DFT results

- As, sheet, -1% biaxial strain in its plane: PBE+D3 mean in-plane 2D stress (positive = tensile) -0.739 N/m
- GeS4Sb2, ultrathin sheet, isotropic in-plane strain of +0.5%: DFT (PBEsol) (remark: doubtful) mean in-plane 2D stress (positive = tensile) 0.550 N/m
- HfSTe, ultrathin sheet, isotropic in-plane strain of -0.5%: r2SCAN meta-GGA mean in-plane 2D stress (positive = tensile) -0.416 N/m
- S2V, ultrathin sheet, isotropic in-plane strain of -2.4%: PW91 mean in-plane 2D stress (positive = tensile) -2.899 N/m
- HfSiTe, ultrathin sheet, isotropic in-plane strain of +2%: r2SCAN meta-GGA mean in-plane 2D stress (positive = tensile) 4.021 N/m
- Ga3SSe2, ultrathin sheet, isotropic in-plane strain of +3%: DFT (PBE) mean in-plane 2D stress (positive = tensile) 2.359 N/m
- Sn4Se3STe4, sheet, +1% biaxial strain in its plane: DFT (PBE) mean in-plane 2D stress (positive = tensile) 0.652 N/m
- In2S4Zn, ultrathin sheet, isotropic in-plane strain of +2.4%: PBE+D4 mean in-plane 2D stress (positive = tensile) 3.786 N/m
- ClINi, ultrathin sheet, isotropic in-plane strain of +2.4%: DFT (PBEsol) mean in-plane 2D stress (positive = tensile) 1.170 N/m
- HfOSe, ultrathin sheet, isotropic in-plane strain of +1%: DFT (PBEsol) mean in-plane 2D stress (positive = tensile) 1.534 N/m